rev-vdW-DF2 predicts that HCOO on Mo(110) with 8.9 preadsorbed Cl atoms per nm² (A = 1.12 nm²) (remark: the layer rearranges into a higher form than its reference, and a lower one may exist) has a shortest bond from adsorbate O to surface Mo of 2.15 Å, a longest O-C bond length within the adsorbate of 1.39 Å and a C-H bond length within the adsorbate of 1.11 Å.